DFT results

crystal; system; functional; remark; barrier height from the separately adsorbed reactants [eV]
the reaction CHICO* + O* → CICO* + OH* on Ru(0001); -; optB88-vdW//rev-vdW-DF2; "the same calculation in rev-vdW-DF2 missed its lab check; further bonds break past the saddle; the top lies below the separated reactants or products"; 1.87
the reaction acac* + HCOOH* → Hacac* + HCOO* on Mo(110); Hacac: acetylacetone (enol), acac: acetylacetonate; RPBE//rev-vdW-DF2; -; 0.62